| Crystal | Case | Theory | Remark | Quadrupole coupling C_Q of ¹⁷O [MHz] | Field-gradient asymmetry η |
|---|---|---|---|---|---|
| amorphous InGaZnO4 | O atom (bonded to 1 In, 1 Ga and 1 Zn; 2.79 Å from the defect) at interstitial H (charge -1; as a hydroxyl; nearest metals Ga at 2.5 Å, Ga at 2.5 Å, Zn at 2.6 Å, Zn at 3.0 Å and In at 3.3 Å) | DFT-r2SCAN | such values missed their lab check; a learned potential made the glass; it may ionize in a larger cell; metals trap two of the electrons, and in HSE06 such forms are almost never as stable as charge +1; includes a lasting rearrangement of the glass | 4.76 | 0.46 |